| crystal | space group | functional | remark | hole mass (harmonic mean over directions) [m_e] |
|---|---|---|---|---|
| tetragonal TaScSr₂O₆ | P4/mmm | LAK | doubtful | 0.821 |
| tetragonal In₂S₂Te | I4₁md | r²SCAN | - | 2.206 |
| SrAs2Se2S2 | P1 | optB88-vdW | doubtful | 1.297 |
| rhombohedral Sc₄Ba₃O₉ | R-3 | SCAN+rVV10 | - | 1.394 |